TASK gives interstitial O near the a-HfO₂/a-InGaZnO₄ interface (5.5 Å from interface 2 in a-HfO₂, coordinated by 2 Hf and 1 O in the +2 charge state and by 3 Hf in the -2 charge state) (remark: one site in one model; the defect moves or rebonds away from this site; not converged with the cell's size; the same calculation in HSE06 missed its lab check) a (0/-2) charge transition level above the a-InGaZnO₄ VBM of 1.20 eV.
hybrid DFT (HSE06) gives oxygen vacancy near the a-SiO₂/a-InGaZnO₄ interface (depth in a-InGaZnO₄ = 0.7 Å, relative to interface 2) (remark: one site in one model; one charge is only metastable; the glass itself may hold the carrier; includes a wider rearrangement of the stack; an unsure charge correction; a lower structure may be missing; this method missed its lab check) a (+2/+1) charge transition level above the a-InGaZnO₄ VBM of 3.51 eV and a (+2/0) charge transition level above the a-InGaZnO₄ VBM of 3.24 eV.
TASK gives N_O defect near the interface between amorphous Al₂O₃ and the amorphous InGaZnO₄ beneath it (depth in a-InGaZnO₄ = 0.2 Å, relative to interface 1) (remark: one site in one model; a metastable level in HSE06; the glass itself may hold the carrier; includes a wider rearrangement of the stack; its depth differs with its charge; the same calculation in HSE06 missed its lab check) a (+4/+3) charge transition level above the a-InGaZnO₄ VBM of 1.82 eV.